DFT results

Formula & Symmetry & Method & Remark & Alloy formation enthalpy from the Pm parent compounds In₂Al₂N₃As and In₂Ga₂N₃As [meV per atom] \\
\hline
In2AlGaN3As & Pm & r2SCAN-L & doubtful: it includes the strain energy of another functional's geometry & -4.496 \\